Calculated properties

Au3Zr(100) surface (Pmmn, No. 59), 12.0 Å film
functional: EAM (force field)
specific surface energy: 0.99 J m-2